Relaxed structures from a DFT study of Cr on Si's site at the 90° Shockley partial in Si (Fd-3m)

They can include metastable forms and reference structures, such as a clean host or a free molecule. Learned potentials proposed many of the starting structures, and made any amorphous part.

The defect in the dipole's cell (CrSi575, net moment 2 μB), relaxed in r2SCAN:
576
Lattice="18.8433 -18.9121 -0.0004 21.0148 18.9121 -0.0003 0 0 15.3992" pbc="T T T"
Si 23.082 -12.991 0.045
Si 18.671 -12.2 0.042
Si 25.255 -12.158 0.035
Si 11.931 -9.847 0.035
Si 14.17 -9.046 0.001
Si 9.706 -5.786 0.05
Si 30.719 5.798 0.048
Si 28.503 9.859 0.032
Si 15.168 12.17 0.035
Si 21.754 12.212 0.045
Si 17.341 13.004 0.046
Si 21.006 -16.151 0.107
Si 16.554 -15.346 0.097
Si 16.456 -12.987 0.052
Si 7.476 -6.654 0.055
Si 9.695 -3.37 0.07
Si 31.776 -2.886 0.128
Si 5.066 -2.748 0.113
Si 35.357 2.761 0.112
Si 8.646 2.897 0.128
Si 30.729 3.382 0.069
Si 4.339 3.568 0.104
Si 32.95 6.666 0.054
Si 23.968 12.999 0.053
Si 17.24 15.357 0.104
Si 23.869 15.359 0.098
Si 19.414 16.171 0.104
Si 37.941 -0.386 0.199
Si 2.479 0.403 0.2
Si 4.737 -0.392 0.266
Si 35.684 0.406 0.265
Si 31.334 -0.607 0.534
Si 9.089 0.619 0.534
Si 29.063 -0.618 1.421
Si 11.359 0.628 1.421
Si 15.744 -0.397 1.686
Si 22.416 -0.386 1.747
Si 18.006 0.393 1.747
Si 24.679 0.404 1.685
Si 26.371 -5.924 1.838
Si 26.433 -3.586 1.798
Si 13.149 -3.473 1.823
Si 19.902 -3.54 1.822
Si 28.648 -2.9 1.781
Si 15.449 -2.742 1.815
Si 22.138 -2.735 1.81
Si 18.285 2.741 1.809
Si 24.975 2.749 1.813
Si 11.775 2.91 1.781
Si 20.521 3.547 1.819
Si 27.275 3.483 1.821
Si 13.99 3.595 1.798
Si 14.053 5.934 1.838
Si 15.295 -9.836 1.931
Si 21.947 -9.843 1.916
Si 28.521 -9.798 1.861
Si 17.527 -9.053 1.917
Si 24.143 -9.037 1.904
Si 30.739 -6.787 1.857
Si 17.56 -6.69 1.874
Si 24.165 -6.693 1.861
Si 13.085 -5.853 1.879
Si 19.793 -5.899 1.863
Si 20.63 5.905 1.86
Si 27.34 5.863 1.878
Si 16.259 6.703 1.86
Si 22.868 6.68 1.864
Si 9.686 6.798 1.857
Si 16.274 9.048 1.899
Si 22.926 9.034 1.872
Si 11.904 9.809 1.862
Si 25.141 9.847 1.927
Si 18.471 9.856 1.909
Si 17.693 -16.139 2.03
Si 19.891 -15.347 2.023
Si 13.091 -13.014 1.985
Si 19.786 -12.992 1.973
Si 15.318 -12.207 1.971
Si 21.984 -12.197 1.964
Si 10.816 -9.023 1.961
Si 10.827 -6.619 1.962
Si 32.917 -5.981 1.966
Si 6.316 -5.887 1.986
Si 32.857 -3.649 2.04
Si 6.244 -3.513 2.025
Si 34.986 -2.756 2.039
Si 8.465 -2.648 2.031
Si 31.959 2.66 2.03
Si 5.437 2.769 2.039
Si 34.179 3.526 2.024
Si 7.566 3.661 2.041
Si 7.507 5.992 1.966
Si 29.597 6.63 1.961
Si 29.612 9.035 1.961
Si 18.44 12.211 1.965
Si 25.104 12.217 1.971
Si 20.634 13.014 1.969
Si 20.528 15.371 2.019
Si 22.73 16.152 2.031
Si 1.408 -0.399 2.119
Si 39.014 0.413 2.118
Si 34.619 -0.409 2.214
Si 5.804 0.423 2.214
Si 8.085 -0.311 2.394
Si 32.338 0.323 2.393
Si 12.372 -0.306 3.416
Si 28.049 0.315 3.416
Si 25.755 -0.396 3.585
Si 14.666 0.401 3.586
Si 29.651 -3.747 3.732
Si 16.553 -3.538 3.746
Si 23.204 -3.529 3.739
Si 18.814 -2.75 3.743
Si 25.426 -2.739 3.715
Si 12.024 -2.647 3.74
Si 19.084 -0.399 3.678
Si 21.34 0.409 3.678
Si 14.993 2.743 3.714
Si 28.399 2.656 3.738
Si 21.61 2.761 3.742
Si 17.214 3.529 3.738
Si 23.873 3.547 3.745
Si 10.773 3.758 3.732
Si 18.639 -9.84 3.847
Si 25.226 -9.824 3.834
Si 20.854 -9.048 3.836
Si 27.423 -9.049 3.788
Si 14.199 -6.666 3.809
Si 20.886 -6.689 3.793
Si 27.426 -6.729 3.768
Si 29.645 -6.052 3.77
Si 16.453 -5.901 3.793
Si 23.1 -5.886 3.781
Si 17.315 5.882 3.78
Si 23.974 5.91 3.791
Si 10.78 6.063 3.77
Si 12.999 6.74 3.768
Si 19.529 6.682 3.79
Si 26.227 6.677 3.808
Si 19.527 9.032 3.833
Si 13.004 9.06 3.788
Si 15.201 9.836 3.834
Cr 21.791 9.859 3.843
Si 16.554 -15.346 3.947
Si 16.456 -12.987 3.901
Si 23.083 -12.991 3.895
Si 18.671 -12.2 3.892
Si 25.255 -12.158 3.885
Si 11.931 -9.847 3.885
Si 14.17 -9.046 3.851
Si 7.474 -6.655 3.905
Si 9.704 -5.787 3.899
Si 9.695 -3.371 3.92
Si 30.728 3.382 3.919
Si 30.719 5.798 3.898
Si 32.949 6.667 3.904
Si 26.258 9.057 3.852
Si 28.496 9.858 3.885
Si 15.169 12.17 3.886
Si 21.737 12.277 3.909
Si 17.341 13.005 3.896
Si 23.974 13.001 3.904
Si 23.873 15.364 3.949
Si 21.005 -16.15 3.956
Si 31.777 -2.886 3.978
Si 5.07 -2.744 3.963
Si 37.942 -0.388 4.05
Si 2.479 0.405 4.05
Si 35.357 2.761 3.962
Si 8.647 2.897 3.978
Si 4.339 3.568 3.954
Si 17.24 15.358 3.955
Si 19.417 16.166 3.958
Si 4.737 -0.389 4.115
Si 35.685 0.405 4.115
Si 31.334 -0.607 4.384
Si 9.089 0.619 4.384
Si 29.063 -0.618 5.271
Si 11.36 0.628 5.272
Si 15.744 -0.396 5.536
Si 24.679 0.405 5.535
Si 26.433 -3.586 5.648
Si 28.648 -2.899 5.631
Si 22.416 -0.385 5.596
Si 18.007 0.394 5.597
Si 11.776 2.91 5.631
Si 13.991 3.596 5.648
Si 28.521 -9.798 5.71
Si 30.739 -6.787 5.706
Si 17.56 -6.69 5.723
Si 24.165 -6.693 5.711
Si 13.085 -5.853 5.729
Si 19.793 -5.899 5.713
Si 26.371 -5.924 5.688
Si 13.149 -3.473 5.672
Si 19.902 -3.54 5.671
Si 15.45 -2.741 5.665
Si 22.138 -2.734 5.66
Si 18.285 2.742 5.659
Si 24.975 2.75 5.664
Si 20.521 3.549 5.671
Si 27.275 3.483 5.671
Si 14.054 5.935 5.688
Si 20.629 5.909 5.712
Si 27.34 5.864 5.728
Si 16.26 6.704 5.71
Si 22.863 6.694 5.719
Si 9.686 6.798 5.707
Si 11.905 9.809 5.711
Si 13.091 -13.014 5.835
Si 19.786 -12.992 5.823
Si 15.318 -12.207 5.82
Si 21.984 -12.197 5.813
Si 15.295 -9.836 5.781
Si 21.947 -9.843 5.766
Si 17.527 -9.053 5.767
Si 10.816 -9.023 5.811
Si 24.143 -9.037 5.754
Si 10.828 -6.619 5.812
Si 32.917 -5.98 5.816
Si 6.319 -5.885 5.837
Si 7.508 5.992 5.816
Si 29.597 6.631 5.811
Si 16.278 9.049 5.758
Si 29.613 9.036 5.811
Si 22.928 9.055 5.808
Si 25.146 9.85 5.788
Si 18.475 9.859 5.772
Si 18.439 12.214 5.815
Si 25.107 12.22 5.824
Si 20.629 13.029 5.842
Si 17.693 -16.139 5.88
Si 19.891 -15.347 5.873
Si 32.857 -3.649 5.89
Si 6.245 -3.512 5.875
Si 34.986 -2.755 5.89
Si 8.466 -2.647 5.882
Si 31.959 2.66 5.88
Si 5.437 2.77 5.89
Si 34.179 3.526 5.873
Si 7.566 3.661 5.891
Si 20.526 15.381 5.886
Si 22.73 16.154 5.882
Si 1.408 -0.397 5.969
Si 39.013 0.413 5.969
Si 34.619 -0.408 6.064
Si 5.804 0.423 6.065
Si 8.085 -0.31 6.244
Si 32.338 0.323 6.243
Si 12.374 -0.304 7.266
Si 28.049 0.315 7.266
Si 25.755 -0.396 7.435
Si 14.669 0.406 7.436
Si 19.084 -0.4 7.528
Si 21.339 0.408 7.528
Si 27.423 -9.049 7.638
Si 20.886 -6.689 7.643
Si 27.426 -6.729 7.617
Si 29.645 -6.052 7.619
Si 16.453 -5.901 7.643
Si 23.1 -5.886 7.631
Si 29.651 -3.747 7.582
Si 16.553 -3.538 7.596
Si 23.204 -3.529 7.588
Si 18.814 -2.75 7.593
Si 25.426 -2.739 7.564
Si 12.025 -2.645 7.59
Si 14.998 2.749 7.564
Si 28.399 2.656 7.588
Si 21.61 2.759 7.592
Si 17.221 3.539 7.588
Si 23.872 3.544 7.595
Si 10.773 3.758 7.582
Si 17.325 5.896 7.631
Si 23.972 5.907 7.642
Si 10.78 6.063 7.62
Si 12.999 6.74 7.618
Si 19.539 6.701 7.641
Si 13 9.06 7.639
Si 23.083 -12.991 7.745
Si 18.671 -12.2 7.742
Si 25.255 -12.158 7.735
Si 11.931 -9.847 7.735
Si 18.639 -9.84 7.697
Si 25.226 -9.824 7.683
Si 14.17 -9.046 7.701
Si 20.854 -9.047 7.685
Si 14.199 -6.665 7.658
Si 9.707 -5.785 7.75
Si 30.719 5.798 7.748
Si 26.226 6.678 7.657
Si 19.572 9.059 7.686
Si 26.27 9.059 7.708
Si 15.195 9.837 7.687
Si 21.783 9.858 7.706
Si 28.505 9.86 7.739
Si 15.168 12.17 7.736
Si 21.753 12.218 7.746
Si 17.34 13.005 7.746
Si 21.006 -16.15 7.806
Si 16.554 -15.346 7.797
Si 16.456 -12.986 7.751
Si 7.477 -6.653 7.756
Si 9.696 -3.369 7.77
Si 31.777 -2.885 7.828
Si 5.066 -2.746 7.813
Si 35.357 2.762 7.812
Si 8.647 2.897 7.828
Si 30.729 3.382 7.768
Si 4.339 3.569 7.804
Si 32.95 6.667 7.754
Si 23.969 13.001 7.753
Si 17.24 15.359 7.806
Si 23.87 15.361 7.799
Si 19.412 16.176 7.816
Si 37.94 -0.382 7.903
Si 2.479 0.405 7.9
Si 4.737 -0.391 7.965
Si 35.683 0.408 7.966
Si 31.334 -0.607 8.233
Si 9.089 0.619 8.234
Si 29.064 -0.618 9.121
Si 11.36 0.628 9.121
Si 15.745 -0.395 9.386
Si 22.416 -0.386 9.446
Si 18.008 0.396 9.447
Si 24.679 0.404 9.385
Si 26.371 -5.924 9.538
Si 26.433 -3.586 9.497
Si 13.15 -3.472 9.522
Si 19.902 -3.54 9.521
Si 28.648 -2.9 9.481
Si 15.45 -2.74 9.515
Si 22.138 -2.735 9.51
Si 18.286 2.745 9.509
Si 24.975 2.75 9.515
Si 11.776 2.91 9.481
Si 27.276 3.483 9.521
Si 13.991 3.596 9.498
Si 20.523 3.551 9.52
Si 14.054 5.934 9.538
Si 15.296 -9.836 9.63
Si 21.947 -9.843 9.615
Si 28.52 -9.798 9.561
Si 17.528 -9.053 9.617
Si 24.143 -9.037 9.603
Si 30.738 -6.787 9.557
Si 17.561 -6.69 9.573
Si 24.165 -6.693 9.561
Si 13.086 -5.852 9.579
Si 19.794 -5.899 9.563
Si 20.631 5.91 9.561
Si 27.339 5.864 9.578
Si 16.259 6.704 9.56
Si 22.863 6.703 9.57
Si 9.686 6.798 9.556
Si 16.281 9.048 9.604
Si 22.899 9.067 9.622
Si 11.903 9.809 9.562
Si 25.131 9.85 9.631
Si 18.477 9.855 9.615
Si 17.694 -16.137 9.731
Si 19.891 -15.347 9.723
Si 13.092 -13.014 9.685
Si 19.786 -12.991 9.673
Si 15.318 -12.206 9.67
Si 21.984 -12.197 9.663
Si 10.819 -9.023 9.662
Si 10.829 -6.618 9.662
Si 32.916 -5.98 9.667
Si 6.319 -5.885 9.686
Si 32.856 -3.649 9.741
Si 6.244 -3.512 9.725
Si 34.984 -2.756 9.74
Si 8.465 -2.647 9.731
Si 31.959 2.66 9.73
Si 5.437 2.769 9.739
Si 34.179 3.526 9.724
Si 7.566 3.661 9.74
Si 7.507 5.992 9.666
Si 29.597 6.631 9.661
Si 29.616 9.035 9.664
Si 18.441 12.21 9.663
Si 25.107 12.221 9.672
Si 20.638 13.008 9.677
Si 20.531 15.364 9.726
Si 22.729 16.155 9.731
Si 1.408 -0.397 9.819
Si 39.015 0.416 9.82
Si 34.618 -0.409 9.914
Si 5.804 0.422 9.914
Si 8.085 -0.31 10.093
Si 32.338 0.323 10.093
Si 12.374 -0.304 11.116
Si 28.05 0.314 11.115
Si 25.756 -0.398 11.284
Si 14.669 0.406 11.286
Si 29.65 -3.747 11.432
Si 16.553 -3.538 11.446
Si 23.204 -3.53 11.438
Si 18.815 -2.75 11.442
Si 25.427 -2.741 11.413
Si 12.025 -2.645 11.439
Si 19.084 -0.399 11.378
Si 21.34 0.409 11.377
Si 14.998 2.749 11.414
Si 28.4 2.656 11.438
Si 21.61 2.76 11.441
Si 17.221 3.54 11.438
Si 23.871 3.549 11.444
Si 10.773 3.758 11.432
Si 18.639 -9.84 11.547
Si 25.225 -9.824 11.533
Si 20.854 -9.048 11.535
Si 27.421 -9.049 11.487
Si 14.199 -6.665 11.508
Si 20.886 -6.689 11.492
Si 27.425 -6.729 11.467
Si 29.644 -6.052 11.469
Si 16.454 -5.9 11.493
Si 23.1 -5.886 11.481
Si 17.325 5.897 11.48
Si 23.971 5.912 11.49
Si 10.779 6.063 11.469
Si 12.998 6.74 11.467
Si 19.539 6.701 11.491
Si 26.226 6.678 11.507
Si 13.001 9.06 11.488
Si 19.57 9.059 11.535
Si 15.198 9.836 11.533
Si 21.784 9.855 11.547
Si 16.554 -15.345 11.647
Si 16.456 -12.986 11.601
Si 23.083 -12.991 11.594
Si 18.671 -12.2 11.592
Si 25.255 -12.158 11.585
Si 11.934 -9.847 11.585
Si 14.172 -9.046 11.551
Si 7.476 -6.654 11.605
Si 9.706 -5.786 11.599
Si 9.696 -3.37 11.619
Si 30.729 3.382 11.618
Si 30.719 5.798 11.598
Si 32.95 6.667 11.604
Si 26.256 9.058 11.551
Si 28.496 9.859 11.585
Si 15.169 12.17 11.585
Si 21.752 12.214 11.595
Si 17.342 13.003 11.596
Si 23.968 13 11.603
Si 23.869 15.36 11.648
Si 21.006 -16.15 11.656
Si 31.776 -2.885 11.678
Si 5.066 -2.747 11.663
Si 37.943 -0.389 11.75
Si 2.479 0.405 11.75
Si 35.358 2.761 11.662
Si 8.647 2.897 11.678
Si 4.339 3.569 11.654
Si 17.241 15.356 11.654
Si 19.417 16.165 11.659
Si 4.737 -0.391 11.815
Si 35.685 0.405 11.815
Si 31.333 -0.607 12.083
Si 9.089 0.619 12.084
Si 29.063 -0.618 12.971
Si 11.36 0.628 12.971
Si 15.745 -0.395 13.235
Si 24.68 0.401 13.233
Si 26.433 -3.586 13.347
Si 28.647 -2.9 13.331
Si 22.417 -0.387 13.295
Si 18.007 0.395 13.296
Si 11.776 2.91 13.331
Si 13.991 3.596 13.347
Si 28.519 -9.798 13.41
Si 30.738 -6.787 13.406
Si 17.561 -6.69 13.423
Si 24.165 -6.693 13.411
Si 13.086 -5.852 13.429
Si 19.794 -5.9 13.413
Si 26.371 -5.924 13.388
Si 13.149 -3.472 13.372
Si 19.902 -3.541 13.371
Si 15.45 -2.741 13.365
Si 22.138 -2.735 13.359
Si 18.286 2.744 13.359
Si 24.977 2.746 13.359
Si 20.523 3.55 13.37
Si 27.276 3.483 13.37
Si 14.053 5.934 13.388
Si 20.631 5.909 13.411
Si 27.339 5.864 13.427
Si 16.259 6.703 13.41
Si 22.864 6.701 13.422
Si 9.686 6.798 13.406
Si 11.902 9.809 13.409
Si 13.092 -13.014 13.534
Si 19.786 -12.992 13.523
Si 15.318 -12.207 13.52
Si 21.984 -12.197 13.513
Si 15.296 -9.836 13.481
Si 21.947 -9.843 13.466
Si 17.528 -9.053 13.467
Si 10.818 -9.023 13.51
Si 24.143 -9.037 13.454
Si 10.828 -6.618 13.512
Si 32.916 -5.98 13.515
Si 6.318 -5.885 13.535
Si 7.507 5.992 13.516
Si 29.598 6.63 13.51
Si 16.281 9.048 13.453
Si 29.615 9.035 13.508
Si 22.898 9.065 13.46
Si 25.13 9.849 13.482
Si 18.477 9.854 13.466
Si 18.441 12.209 13.515
Si 25.106 12.22 13.521
Si 20.638 13.005 13.527
Si 17.694 -16.139 13.58
Si 19.891 -15.347 13.573
Si 32.856 -3.649 13.59
Si 6.244 -3.513 13.574
Si 34.985 -2.756 13.589
Si 8.465 -2.648 13.581
Si 31.959 2.66 13.58
Si 5.437 2.769 13.589
Si 34.179 3.526 13.573
Si 7.566 3.661 13.59
Si 20.532 15.361 13.574
Si 22.729 16.154 13.581
Si 1.408 -0.398 13.668
Si 39.015 0.414 13.667
Si 34.618 -0.409 13.763
Si 5.804 0.422 13.764
Si 8.085 -0.31 13.943
Si 32.338 0.323 13.943
Si 12.374 -0.304 14.966
Si 28.049 0.314 14.965
Si 25.755 -0.396 15.135
Si 14.668 0.405 15.135
Si 19.084 -0.4 15.227
Si 21.34 0.407 15.227
Si 27.423 -9.049 15.338
Si 20.886 -6.689 15.342
Si 27.426 -6.729 15.317
Si 29.645 -6.052 15.319
Si 16.453 -5.901 15.343
Si 23.1 -5.886 15.331
Si 29.651 -3.747 15.281
Si 16.553 -3.538 15.296
Si 23.204 -3.529 15.288
Si 18.814 -2.751 15.292
Si 25.426 -2.74 15.264
Si 12.025 -2.645 15.289
Si 14.998 2.749 15.264
Si 28.399 2.656 15.288
Si 21.61 2.757 15.29
Si 17.22 3.538 15.288
Si 23.874 3.538 15.29
Si 10.773 3.757 15.282
Si 17.324 5.895 15.33
Si 23.975 5.897 15.333
Si 10.779 6.062 15.319
Si 12.998 6.739 15.317
Si 19.538 6.699 15.341
Si 12.998 9.059 15.336
Si 18.639 -9.84 15.397
Si 25.226 -9.824 15.384
Si 20.854 -9.047 15.385
Si 14.199 -6.666 15.358
Si 26.226 6.676 15.357
Si 19.571 9.057 15.384
Si 26.267 9.058 15.396
Si 15.193 9.836 15.379
Si 21.784 9.852 15.389
